Calculated properties

Task: estimate the r²SCAN result for I_i migration in tetragonal TiAlN2 (I4_1/amd) (at the highest saddle of 3D diffusion from the kick-out minimum (I in the N site), I with 4 N, 2 Al and 2 Ti nearest neighbours, displaced Al host atoms).
Answer: closest I-N contact 2.09 Å, closest I-Al contact 2.28 Å, closest I-Ti contact 2.38 Å, off-center displacement of I from the vacancy at the nearest ideal Al site 1.10 Å and jump length λ of the iodine atom 1.27 Å